DFT results

Crystal & Symmetry & System & Functional & Remark & Maximum zone-center phonon frequency (no LO-TO splitting) [cm⁻¹] \\
\hline
tetragonal AgCs5Cl4 & I4/mmm, no. 139 & uniaxial strain ∥ [001]: +0.8% & PET-MAD-S 1.6 (machine-learned potential) & without LO-TO splitting & 136 \\